Simulation summary

trigonal La4S3Sb2 [#164]
functional: r²SCAN+D3(BJ)
electron effective mass: 0.66 m₀

CaMg2WO6 [R3]
functional: r2SCAN
V/N: 11.5 Å³ per atom